Calculations on the (11-20) surface of AlB2-type HfB2 [P6/mmm] (6.3 Å film) with LDA (remark: doubtful: it includes the strain energy of another functional's geometry) yield a surface energy of 4.30 J/m².
With HSE12s, we obtain for the (010) surface of IrRh2In3 [Cmmm] (19.7 Å film) (remark: doubtful: it includes the strain energy of another functional's geometry) a surface energy of 1.48 J/m².
Calculations on a (1 0 0)-oriented surface of YNi2Zn4 [I4/mmm, #139] (9.5 Å film) with HISS (remark: doubtful: it includes the strain energy of another functional's geometry) yield a surface energy of 1.25 J/m².
Experimentally, Co (β (HCP), P63/mmc) has a mean surface energy of 2.1 J/m². With HSE06, we obtain for the (0001) surface of hcp Co [P63/mmc] (9.9 Å film) (remark: doubtful: it includes the strain energy of another functional's geometry) a surface energy of 1.25 J/m².
Calculations on a (1 1 0)-oriented surface of Zr5Fe4Co [P4/mmm, #123] (8.8 Å film) with HSE06 (remark: doubtful: it includes the strain energy of another functional's geometry) yield a surface energy of 1.71 J/m².
With MACE-MPA-0 (machine-learned potential), we obtain for a (0 0 1)-oriented surface of LiGaSi2O6 clinopyroxene [C2/c, #15] (7.4 Å film) a surface energy of 1.33 J/m².
Calculations on the (10-10) surface of Sc2Fe3Si [P63/mmc] (12.7 Å film) with HSE06 (remark: doubtful: it includes the strain energy of another functional's geometry) yield a surface energy of 1.71 J/m².
With WC, we obtain for a (1 1 0)-oriented surface of Li2ZnSi [F-43m, #216] (8.5 Å film) (remark: doubtful: it includes the strain energy of another functional's geometry) a surface energy of 0.79 J/m².
With r2SCAN+rVV10, we obtain for the (110) surface of RuNi4 [I4/m] (11.9 Å film) a surface energy of 3.09 J/m².
With SevenNet-l3i5 (machine-learned potential), we obtain for a (1 1 0)-oriented surface of Co2AgAl3 [P4/mmm, #123] (10.0 Å film) a surface energy of 1.35 J/m².
With r2SCAN, we obtain for a (10-10)-oriented surface of Sc3NiAu2 [P-3m1, #164] (8.0 Å film) a surface energy of 1.37 J/m².
Calculations on a (0 0 1)-oriented surface of lead dioxide [C2/m, #12] (8.4 Å film) with r2SCAN yield a surface energy of 0.86 J/m².
With HSEsol, we obtain for the (101) surface of Sc3Ru2Pt [P4/mmm] (12.2 Å film) (remark: doubtful: it includes the strain energy of another functional's geometry) a surface energy of 2.36 J/m².
With r2SCAN+D3(BJ)-ATM, we obtain for a (0 1 0)-oriented surface of V5Si [Cmmm, #65] (12.2 Å film) a surface energy of 3.41 J/m².
Calculations on the (110) surface of LiBa2RuO6 [Fm-3m] (5.6 Å film) with SevenNet-0 (machine-learned potential) yield a surface energy of 0.53 J/m².
With r2SCAN, we obtain for a (1 0 1)-oriented surface of Nb2Ni [I4/mcm, #140] (11.4 Å film) a surface energy of 2.64 J/m².
Calculations on a (0 1 0)-oriented surface of Mg2Ag3In [Cmmm, #65] (13.9 Å film) with LDA (remark: doubtful: it includes the strain energy of another functional's geometry) yield a surface energy of 1.01 J/m².
With PBEsol, we obtain for a (1 0 0)-oriented surface of FeIrPt6 [I4/mmm, #139] (9.6 Å film) a surface energy of 2.49 J/m².
With vdW-DF2, we obtain for a (1 0 0)-oriented surface of Ti2VSi2 [P4/mbm, #127] (12.9 Å film) (remark: doubtful: it includes the strain energy of another functional's geometry) a surface energy of 2.12 J/m².
With SevenNet-l3i5 (machine-learned potential), we obtain for a (1 1 0)-oriented surface of Ge3C2 [Imm2, #44] (8.1 Å film) a surface energy of 1.36 J/m².
With PBEsol, we obtain for a (11-20)-oriented surface of SrAuP [P-6m2, #187] (4.3 Å film) a surface energy of 0.92 J/m².
Calculations on the (100) surface of Ta4Ga2C [Pbam] (7.2 Å film) with GAM (remark: doubtful: it includes the strain energy of another functional's geometry) yield a surface energy of 2.59 J/m².
With HSE06, we obtain for a (1 1 0)-oriented surface of Y4Ag3Zn [P4/mmm, #123] (7.5 Å film) (remark: doubtful: it includes the strain energy of another functional's geometry) a surface energy of 1.10 J/m².
Calculations on a (1 1 0)-oriented surface of Sn2HgS3 [I4/mmm, #139] (11.5 Å film) with SevenNet-l3i5 (machine-learned potential) yield a surface energy of 0.02 J/m².
Calculations on the (001) surface of ScGe2 [Cmcm] (7.6 Å film) with PBEsol yield a surface energy of 1.30 J/m².
With PBEsol, we obtain for a (0 1 0)-oriented surface of Cd3Se2Te [Imm2, #44] (13.2 Å film) a surface energy of 0.34 J/m².
With r2SCAN, we obtain for the (100) surface of Cu2GeSeTe2 [Imm2] (6.4 Å film) a surface energy of 0.37 J/m².
With PET-OMAD-S (machine-learned potential), we obtain for a (10-10)-oriented surface of Pt2Ga2Al [P-3m1, #164] (11.0 Å film) a surface energy of 1.58 J/m².
With r2SCAN+rVV10, we obtain for a (1 0 1)-oriented surface of VNi [P4/nmm, #129] (10.3 Å film) a surface energy of 3.50 J/m².
With HSE06, we obtain for the (10-11) surface of GaSiO3 [P-31m] (10.1 Å film) a surface energy of 1.16 J/m².
With r2SCAN, we obtain for a (0 1 0)-oriented surface of ScInN2 [Pmc21, #26] (18.3 Å film) a surface energy of 1.44 J/m².
With PBEsol, we obtain for a (1 0 0)-oriented surface of YTiNbIr2 [I-4m2, #119] (4.3 Å film) a surface energy of 1.96 J/m².